* trigonal ordered Hg₀.₅Zn₀.₅S (P3m1, #156), +3% [112̄0] uniaxial strain: SevenNet-l3i5 (machine-learned potential) atomic volume 23.7 Å3/atom
* orthorhombic ordered Zr₀.₂₅Ti₀.₇₅O₂ (C222, #21), +1% [001] uniaxial strain: rigid-ion Morse (force field) atomic volume 12.2 Å3/atom
* trigonal AlBP₂ (P3m1, #156): DFT (PBEsol) atomic volume 15.8 Å3/atom
* cubic CdZn₂Sn (F4̄3m, #216): DFT (PBEsol) atomic volume 19.8 Å3/atom